- H3PO4-mediated Ga–P bond scission in the GaP model cluster GaCl2(H2O)-PH2 in water, 1 M etchant, 3 more waters treated explicitly, bond from the metal to the incoming group forms first: ωB97M-V/SMD//B3LYP-D4 (remark: this method missed its lab check; includes the metal's uptake of water; the metal may hold too few waters) electronic energy of the product complex relative to the isolated reactants -72.7 kJ mol⁻¹
- the aqueous cleavage of the Si-N bond of Si(NH2)2-NH in the ring Si(NH2)2NH(SiH2NH) (a cluster model of silicon nitride) by F⁻, 3 further explicit waters, etchant at 1 mol/L, associative path: ωB97M-V/SMD//B3LYP-D4 (remark: this method missed its lab check) electronic energy of the product complex relative to the isolated reactants -143.6 kJ mol⁻¹
- the aqueous cleavage of the Ti-N bond of Ti(OH)3-NHTi(OH)3 (a cluster model of the oxidised surface of a nitride of Ti) by HF2⁻ with NH4⁺, 3 further explicit waters, etchant at 1 mol/L, its parts already together, a path on which the metal first binds the new group: ωB97M-V/SMD//B3LYP-D4 (remark: this method missed its lab check; includes the metal's uptake of water; the metal may hold too few waters; forms with a further bridge, which can be much lower, were left out) electronic energy of the product complex relative to the isolated reactants -189.7 kJ mol⁻¹
- Si-N bond breaking by acid hydrolysis (H3O⁺ in water, Si3N4 cluster model Si(NH2)3-NH2), with 3 extra explicit water molecules and 1 M etchant, via an associative route: ωB97M-V/SMD//B3LYP-D4 (remark: this method missed its lab check) electronic energy of the product complex relative to the isolated reactants -216.3 kJ mol⁻¹
- rupture of the Si–O linkage of Si(OH)2F-OSiH3 (a molecular model of SiO2) on attack by HF together with HCl in water, microsolvated by 3 additional H2O, c(preassociated etchant) = 1 mol/L, associative path: ωB97M-V/SMD//B3LYP-D4 (remark: this method missed its lab check) electronic energy of the product complex relative to the isolated reactants -64.3 kJ mol⁻¹
- hydrolytic Si–N scission by H3O⁺(aq) in SiH2(NH2)-NHSiH3 (H-rich nitride/polysilazane cluster model), with 3 extra explicit water molecules and 1 M etchant, via an associative route: ωB97M-V/SMD//B3LYP-D4 (remark: this method missed its lab check) electronic energy of the product complex relative to the isolated reactants -139.7 kJ mol⁻¹
- Ge-Ge bond oxidation by aqueous H2O2 in wet etching of germanium (modeled as a GeF3-GeH3 cluster), 3 additional explicit water molecules, 1 M etchant, stepwise oxidation: ωB97M-V/SMD//B3LYP-D4 (remark: this method missed its lab check) electronic energy of the product complex relative to the isolated reactants -434.7 kJ mol⁻¹
- aqueous Hf(OH)3-OHf(OH)3 + F⁻ reaction (Hf–O cleavage, HfO2 cluster model), no further explicit waters, etchant at 1 mol/L, a path on which the metal first binds the new group: ωB97M-V/SMD//B3LYP-D4 (remark: this method missed its lab check; includes the metal's uptake of water; the metal may hold too few waters; with so few waters the separated reactants lie too high, so the etchant seems too reactive; forms with a further bridge, which can be much lower, were left out) electronic energy of the product complex relative to the isolated reactants -44.1 kJ mol⁻¹
- neutral B–N bond hydrolysis in B(OH)2–NHSiH3 (SiBN cluster model) in water, extra explicit H2O: 3, medium: pure water, mechanism: associative: ωB97M-V/SMD//B3LYP-D4 (remark: this method missed its lab check) electronic energy of the product complex relative to the isolated reactants -47.7 kJ mol⁻¹
- aqueous cleavage of the Si-As bond of SiH2(OH)-AsH2 (a cluster model of arsenic-doped silicon) by F⁻, with 3 extra explicit water molecules and 1 M etchant, via an associative route: ωB97M-V/SMD//B3LYP-D4 (remark: this method missed its lab check) electronic energy of the product complex relative to the isolated reactants -88.8 kJ mol⁻¹
- In–O bond cleavage in In(OH)2(H2O)-OIn(OH)2(H2O) (a cluster model of In2O3) by HF2⁻ in aqueous solution, 1 M etchant, 3 more waters treated explicitly, bond from the metal to the incoming group forms first: ωB97M-V/SMD//B3LYP-D4 (remark: this method missed its lab check; includes the metal's uptake of water; the metal may hold too few waters; forms with a further bridge, which can be much lower, were left out) electronic energy of the product complex relative to the isolated reactants -132.4 kJ mol⁻¹
- H2SO4-mediated Hf–O bond scission in the HfO2 model cluster Hf(OH)3-OHf(OH)3 in water, 3 additional explicit water molecules, 1 M preassociated etchant, incoming ligand binds to the metal first: ωB97M-V/SMD//B3LYP-D4 (remark: this method missed its lab check; includes the metal's uptake of water; the metal may hold too few waters; forms with a further bridge, which can be much lower, were left out) electronic energy of the product complex relative to the isolated reactants -236.7 kJ mol⁻¹
- Si–Si bond cleavage in the silicon cluster model Si(SiH3)F2-SiH3 by HF2⁻ in the presence of NH4⁺ in aqueous solution, microsolvated by 3 additional H2O, c(preassociated etchant) = 1 mol/L, associative path: ωB97M-V/SMD//B3LYP-D4 (remark: this method missed its lab check) electronic energy of the product complex relative to the isolated reactants -192.0 kJ mol⁻¹
- the aqueous cleavage of the Ga-As bond of Ga(OH)2(H2O)-AsH2 (a cluster model of GaAs) by H3PO4, 4 further explicit waters, etchant at 1 mol/L, a path on which the metal first binds the new group: ωB97M-V/SMD//B3LYP-D4 (remark: this method missed its lab check; includes the metal's uptake of water; the metal may hold too few waters) electronic energy of the product complex relative to the isolated reactants -78.4 kJ mol⁻¹
- splitting of SiF3–CH3 (a cluster mimicking low-k organosilica) at the Si–C bond by HF under aqueous conditions, with 6 extra explicit water molecules and 1 M etchant, via an associative route: ωB97M-V/SMD//B3LYP-D4 (remark: this method missed its lab check) electronic energy of the product complex relative to the isolated reactants -146.1 kJ mol⁻¹
- the aqueous cleavage of the Sn-O bond of Sn(OH)3-OSn(OH)3 (a cluster model of SnO2) by HO2⁻ (keeping its O-O bond), 3 further explicit waters, etchant at 1 mol/L, a path on which the metal first binds the new group: ωB97M-V/SMD//B3LYP-D4 (remark: this method missed its lab check; includes the metal's uptake of water; the metal may hold too few waters; forms with a further bridge, which can be much lower, were left out) electronic energy of the product complex relative to the isolated reactants -176.9 kJ mol⁻¹
- the aqueous cleavage of the B-O bond of B(OH)2-OSi(OH)3 (a cluster model of borosilicate glass) by HF with H3PO4, 3 further explicit waters, etchant at 1 mol/L, its parts already together, associative path: ωB97M-V/SMD//B3LYP-D4 (remark: this method missed its lab check) electronic energy of the product complex relative to the isolated reactants -50.9 kJ mol⁻¹
- the aqueous cleavage of the Ge-Si bond of Ge(OH)3-SiH3 (a cluster model of SiGe) by OH⁻, 3 further explicit waters, etchant at 1 mol/L, associative path: ωB97M-V/SMD//B3LYP-D4 (remark: this method missed its lab check) electronic energy of the product complex relative to the isolated reactants -81.1 kJ mol⁻¹
- aqueous Ge(OH)3-OGeH3 + F⁻ reaction (Ge–O cleavage, GeO2 cluster model), with 3 extra explicit water molecules and 1 M etchant, via an associative route: ωB97M-V/SMD//B3LYP-D4 (remark: this method missed its lab check) electronic energy of the product complex relative to the isolated reactants -63.3 kJ mol⁻¹
- ethylenediamine-mediated aqueous Si–N bond hydrolysis in the Si(OH)3-NHSiH3 cluster model of SiN_x, with 3 extra explicit water molecules and 1 M etchant, via an associative route: ωB97M-V/SMD//B3LYP-D4 (remark: this method missed its lab check) electronic energy of the product complex relative to the isolated reactants -80.5 kJ mol⁻¹
- wet-chemical Si-Si bond oxidation by aqueous peracetic acid in a SiH2(OH)-SiH(SiH3)2 cluster representing silicon, 3 additional explicit water molecules, 1 M etchant, stepwise oxidation: ωB97M-V/SMD//B3LYP-D4 (remark: this method missed its lab check) electronic energy of the product complex relative to the isolated reactants -564.3 kJ mol⁻¹
- the aqueous cleavage of the Si-O bond of SiF3-OSiH3 (a cluster model of SiO2) by HF with acetic acid, 3 further explicit waters, etchant at 1 mol/L, its parts already together, associative path: ωB97M-V/SMD//B3LYP-D4 (remark: this method missed its lab check) electronic energy of the product complex relative to the isolated reactants -58.4 kJ mol⁻¹
- the aqueous cleavage of the B-O bond of B(OH)2-OSi(OH)3 (a cluster model of borosilicate glass) by acetic acid, 3 further explicit waters, etchant at 1 mol/L, associative path: ωB97M-V/SMD//B3LYP-D4 (remark: this method missed its lab check) electronic energy of the product complex relative to the isolated reactants -23.2 kJ mol⁻¹
- aqueous cleavage of the Si-O bond of SiF-O at a corner of the cube Si8O12, whose other corners bear H (a cluster model of SiO2) by water, extra explicit H2O: 3, medium: pure water, mechanism: associative: ωB97M-V/SMD//B3LYP-D4 (remark: this method missed its lab check) electronic energy of the product complex relative to the isolated reactants -29.8 kJ mol⁻¹